Compound & Case & Theory & Remark & Base-10 log of the elementary-step rate constant, in s⁻¹, from the adsorbed initial state at 100 °C & Base-10 log of the elementary-step rate constant, in s⁻¹, from the adsorbed initial state at 200 °C & Base-10 log of the elementary-step rate constant, in s⁻¹, from the adsorbed initial state at 300 °C & Base-10 log of the elementary-step rate constant, in s⁻¹, from the adsorbed initial state at 400 °C \\
\hline
NH₂-terminated α-cristobalite SiO₂(101) (4.9 groups per nm²) & reaction N-H* + InMe3 → N-InMe2* + CH4 (first ligand exchange), 1.63 nm² surface cell & transition-state theory on HSE06-D3(BJ)//r2SCAN+rVV10 with a ωB97M-V cluster correction & r2SCAN+rVV10 missed its lab check on barriers; the surface is metastable, as it has a lower form & -6.2 & -2.2 & 0.4 & 2.3 \\